First-principles data

Sr4In2N [I4_1/amd], geometry optimized at the r²SCAN level
functional: HSE06 hybrid DFT
Fermi velocity averaged over the Fermi surface: 4.31 ×10⁵ m/s

freestanding (111)-oriented ZrO2 thin film 5 cation layers thick, cut from the ferroelectric orthorhombic Pca2_1 phase, polar axis ∥ c, adsorbate-free
functional: PBEsol on r2SCAN+rVV10 geometries
remark: not checked against measurements; includes the effect of the field from its faces' net charge
slab energy in excess of the bulk crystal divided by the total area of both surfaces: 1.291 J/m²
ΔE_tot w.r.t. the bulk P21/c phase: 421.0 meV per cation

polar orthorhombic HfO2 (space group 29) with cation-site Al at 6.25% and compensating O vacancies on 1.56% of the O sublattice, uniform cation-plane-crossing switching path through Pbcm (oxygen crosses), (111) film, ε_biax = 0%, one quasirandom Hf30Al2O63 cell
functional: DFT (PBEsol)
remark: not checked against measurements
activation barrier for ferroelectric switching: 156.2 meV per formula unit
energy of the switched state relative to the initial state, with the dopant sites unchanged: 12.2 meV per formula unit
½ΔP on switching, c-axis component: 71.4 μC/cm2

amorphous SiO2 film surface with an areal OH density of 4.1/nm², reaction [C6H4N3]* + HfCp(NMe2)3 → NMe2* + [C6H4N3]Hf(C5H5)(NMe2)2 (HfCp(NMe2)3 = (cyclopentadienyl)tris(dimethylamido)hafnium) at a full inhibitor layer of benzotriazole (bound by benzotriazole + OH* → C6H4N3* + H2O; 2.1 per nm²), 1.45 nm² supercell, gas pressure 10 Pa
functional: transition-state theory on optB88-vdW//r2SCAN+rVV10
remark: not checked against measurements; an unconfirmed saddle; one patch of a glass that a learned potential made; the separated products may be too high; the slab has a lower form; with estimated vibrations
log10 of the net turnover frequency in s⁻¹ at 150 °C, neglecting competing reactions: -5.6
log10 of the net turnover frequency in s⁻¹ at 250 °C, neglecting competing reactions: -5.3
log10 of the net turnover frequency in s⁻¹ at 350 °C, neglecting competing reactions: -5.3

aqueous GeH(GeH3)(OH)-H + HF2⁻ reaction (Ge–H scission in a cluster model of Ge), plus 3 explicit H2O, etchant conc. 1 M, proceeding associatively on a path other than the lowest found
functional: r2SCAN-D4/SMD//B3LYP-D4
remark: this method missed its lab check; rough, as a constrained structure stands in for a saddle; ωB97M-V's barriers for Ge and SiGe are far above those from measured etch rates
effective activation Gibbs energy at 25 °C (maximum rise above the lowest preceding minimum, reactants included): 101.1 kJ mol⁻¹

Zr_Ti at the 180° (100) domain wall in tetragonal BaTiO3, biaxially clamped to SrTiO3 along a and b, defect charge state 0, located at (0.5, 0.5, 0.5) of the paraelectric parent cell, periodic wall area 65 Å² per defect
functional: HSE06 on r2SCAN+rVV10 geometries
remark: not checked against measurements
defect–wall interaction energy, with attraction counted as positive: 0.027 eV
magnitude of ΔE between the domains on either side of the wall: 0.000 eV

gas-phase ion-pair formation e⁻ + SeH(OMe) → Se(OMe)⁺ + H⁻ + e⁻
functional: B2GP-PLYP-D3(BJ)//ωB97X-D3(BJ)
remark: not checked against measurements
0 K thermochemical threshold energy: 10.99 eV

gaseous ClO3F⁻, doublet, anion of: fluorotrioxochlorine
functional: ωB97X-D3(BJ)
Hirshfeld partial charge on chlorine: 0.52 e
q_Hirshfeld per O atom: -0.35 e
Hirshfeld partial charge on fluorine: -0.46 e
unpaired spin population on chlorine from Hirshfeld analysis: 0.24
integrated spin density on each O atom (Hirshfeld partitioning): 0.12
unpaired spin population on fluorine from Hirshfeld analysis: 0.40